Computed values

According to r2SCAN, BeSn2Si2O7 in P-421m has a volume of 13 Å³ per atom.

At the r2SCAN+rVV10 level, KGe30MoTe8Se24 in Cm (remark: the magnetic order is undecided) shows a magnetic moment of 0.0 μB per atom.